Simulation summary

We ran WC on tetragonal ordered Zr0.5Hf0.5O2 [#115] ((001) in-plane biaxial strain of -1%) and found that its calculated electronic band gap is 4.3 eV.

We ran revTPSS on tetragonal Hf1 O9 Sn2 Sr3 [#123] (remark: doubtful: it includes the strain energy of another functional's geometry) and found that its ΔEf is -2.7 eV atom⁻¹.

We ran PET-OMat-S (machine-learned potential) on cubic Al2 Pt1 [#225] (using the Al2Cu cell parameters) and found that its incompressibility is 181 GPa.

When monoclinic Al1 B7 N8 [#8] is calculated with PBE+D3(BJ), the mean atomic volume is 9 A^3/atom.

We ran DFT (PBE) on cubic Co2 Zr1 [#227] (remark: without LO-TO splitting) and found that its highest phonon wavenumber at q = 0 (without LO–TO splitting) is 295 cm-1.

When trigonal Al1 N2 Nb1 [#164] ((0001) in-plane biaxial strain of +2.4%) is calculated with DFT (PBE), the density of states within about 0.2 eV of the Fermi energy is 0.295 states/eV per atom, the ⟨vF⟩ is 4.275 10⁵ m/s, the strain energy is 20.54 meV atom⁻¹ and the ⟨σ∥⟩ (tension positive) is 13.25 GPa.

When MoReS4 [P-6m2] (at 0.5 GPa) is calculated with PBE+D3(BJ), the unit-cell parameter a is 3.130 angstrom, the lattice parameter c is 11.87 angstrom, the volumetric mass density is 6.764 g/cm³, the mean nearest-neighbour distance is 2.397 angstrom, the min. Mo–1NN distance is 2.397 angstrom and the maximum first-shell bond length around molybdenum is 2.397 angstrom.

When monoclinic Hf1 K2 Mg1 O4 [#12] ([001] axis strained uniaxially by +2%) is calculated with PBE0@PBE, the calculated lowest direct bandgap is 6.506 eV.

We ran revTPSS on orthorhombic ordered Ta0.5Nb0.5As0.5P0.5 [#25] (+1.5% equibiaxial strain in (001), other strain components zero) (remark: doubtful) and found that its density of states within about 0.2 eV of the Fermi energy is 0.104 states/eV per atom.

When monoclinic N2 O1 Si1 Ti1 [#9] ((001) in-plane biaxial strain of +2.4%) is calculated with MACE-MPA-0+D3(BJ) (machine-learned potential) (remark: doubtful: it relaxed to a cell whose proportions differ from the given one's by over 8%), the strain energy is 11.47 meV atom⁻¹ and the ⟨σ∥⟩ (tension positive) is 5.516 GPa.

When diamond (carbon) ((110) in-plane biaxial strain of +2%) is calculated with DFT (PBE), the strain energy is 15.83 meV atom⁻¹ and the ⟨σ∥⟩ (tension positive) is 22.36 GPa.

When Ge2SeTe [Cm] (Cm order with 50% unlike pairs) is calculated with DFT-LDA, the calculated electronic band gap is 0.4 eV.

When rhombohedral C1 Hf1 N1 V1 [#160] (using the TiHfCN cell parameters) is calculated with DFT (PBE), the mean nearest-neighbour distance is 2.196 angstrom and the average V-site bond length (6 nearest neighbors) is 2.187 angstrom.

We ran DFT (PBEsol) on orthorhombic O6 Si2 W1 [#21] and found that its average electron effective mass is 1.26 mₑ.

We ran DFT (PBEsol) on monoclinic Hf1 N6 Ti4 Zr1 [#12] (remark: without LO-TO splitting) and found that its highest phonon wavenumber at q = 0 (without LO–TO splitting) is 584 cm-1.

We ran r2SCAN+SOC on Nb2CIn MAX phase and found that its density of states within about 0.2 eV of the Fermi energy is 0.435 states/eV per atom.

We ran revPBE on orthorhombic B4 Co1 Mn1 [#25] and found that its density of states within about 0.2 eV of the Fermi energy is 0.263 states/eV per atom.

We ran PET-OMat-S (machine-learned potential) on cubic Mn1 Pd2 Sb1 [#221] and found that its incompressibility is 113 GPa.

We ran DFT-LDA on defect chalcopyrite CdAl2Te4 ((001) in-plane biaxial strain of +3%) and found that its average electron effective mass is 0.20 mₑ.

We ran DFT (r2SCAN) on orthorhombic ordered In0.75Al0.125Ga0.125Te [#38] and found that its ΔEf is -0.4 eV atom⁻¹.

We ran DFT-LDA on monoclinic Ni2 Pt1 Ru1 Si4 [#6] ([100] axis strained uniaxially by -1.5%) and found that its density of states within about 0.2 eV of the Fermi energy is 0.403 states/eV per atom.

We ran DFT (r2SCAN) on tetragonal Mg1 O4 Sr1 V1 [#107] (remark: doubtful: it includes the strain energy of another functional's geometry) and found that its ΔEf is -2.7 eV atom⁻¹.

When ThCr2Si2-type YIr2Si2 (external pressure of 9 GPa) is calculated with DFT (PBE), the density of states within about 0.2 eV of the Fermi energy is 0.340 states/eV per atom.

We ran DFT (PBEsol) on Hf4AlN3 [P63/mmc] (-0.5% biaxial strain in the (0001) plane) and found that its unit-cell parameter a is 3.149 angstrom, its lattice parameter c is 24.69 angstrom, its volumetric mass density is 12.26 g/cm³, its mean nearest-neighbour distance is 2.309 angstrom, its min. Hf–1NN distance is 2.210 angstrom and its maximum first-shell bond length around hafnium is 2.262 angstrom.